{"compound": "amorphous Al2O3/amorphous InGa3Zn2O8 heterostructure", "system": "added N atom (bonded to 1 H at 1.02 Å, 1 Ga at 1.88 Å, 1 Zn at 1.96 Å and 1 Al at 2.01 Å; 0.5 Å into the amorphous InGa3Zn2O8 from the interface) at N on O's site with added H (charge 0; 1.0 Å into the amorphous InGa3Zn2O8 from the interface) in a stack", "method": "HSE06 ΔSCF", "remark": "atoms' shifts narrowly missed their lab check; one small model of the interface", "core-level N 1s binding energy (from the valence band maximum of amorphous InGa3Zn2O8, calibrated to one measured line) [eV]": 394.79}
{"compound": "bare (110)-oriented tungsten surface", "system": "N atom (in C8H21N2Si; bonded to 2 C and Si) of reacted SiH2(NEt2)2 (split into C8H21N2Si (on W) and H (on W)), coverage = 0.67/nm2", "method": "r²SCAN ΔSCF on r²SCAN+rVV10 geometries", "remark": "its lab check passed, but had no case like this; other products may be lower", "core-level N 1s binding energy (from the Fermi level, calibrated to one measured line) [eV]": 398.37}